DFT-PBEsol predicts that LiAgH₂O₂ [No. 28] has a maximum first-shell bond length around lithium of 1.949 Å.
WC gives In₃AlO₆ [No. 146] a hole effective mass mh* harmonically averaged over directions of 3.118 m0.
r2SCANh predicts that Cd5S2Se2Te [I-4m2] has a computed Eg^dir of 1.504 eV.
LAK predicts that orthorhombic LaYO₃ (starting from the orthorhombic Pnma phase) (remark: doubtful: it includes the strain energy of another functional's geometry) has an E − E(Cm) of -37.32 meV/atom.